gas-phase ligand exchange Pt(CH3)2(cod) + SiH(CH3)3 → PtH(CH3)(cod) + Si(CH3)4, cod: 1,5-cyclooctadiene by ωB97X-D3(BJ) → Pt-C distance (reacting bond in the first reactant) 2.06 Å, Pt-C Mayer bond order (reacting bond in the first reactant) 0.93, Hirshfeld charge on the Pt in the first reactant 0.36 e, Si-H distance (reacting bond in the second reactant) 1.49 Å, Si-H Mayer bond order (reacting bond in the second reactant) 0.94, Hirshfeld charge on the Si in the second reactant 0.36 e
the gas-phase protolysis Pt(MeCp)(CH3)3 + CH3C(O)OH → Pt(CH3C(O)O)(CH3)3 + MeCpH, MeCpH: 1-methylcyclopentadiene by ωB97X-D3(BJ) → Pt-C distance (reacting bond in the first reactant) 2.31 Å, Pt-C Mayer bond order (reacting bond in the first reactant) 1.36, Hirshfeld charge on the Pt in the first reactant 0.49 e, H-O distance (reacting bond in the second reactant) 0.97 Å, H-O Mayer bond order (reacting bond in the second reactant) 0.95
the product complex of the gas-phase protolysis Pt(CH3)3Cp + HBr → Pt(CH3)3Br + CpH, singlet by ωB97X-D3(BJ) → Pt-C distance (bond that the reaction breaks) 2.50 Å, Pt-C Mayer bond order (bond that the reaction breaks) 0.46, H-Br distance (bond that the reaction breaks) 5.21 Å, H-Br Mayer bond order (bond that the reaction breaks) 0.00, Pt-Br distance (bond that the reaction forms) 2.51 Å, Pt-Br Mayer bond order (bond that the reaction forms) 0.66
the gas-phase insertion Pt(CH3)2(CO)2 + SiHCl → Pt(SiHClCH3)(CH3)(CO)2 by ωB97X-D3(BJ) → Pt-C distance (broken bond, in the product) 3.51 Å, Pt-C Mayer bond order (broken bond, in the product) 0.00, Pt-Si distance (new bond in the product) 2.35 Å, Pt-Si Mayer bond order (new bond in the product) 0.83, Si-C distance (new bond in the product) 1.87 Å, Si-C Mayer bond order (new bond in the product) 1.13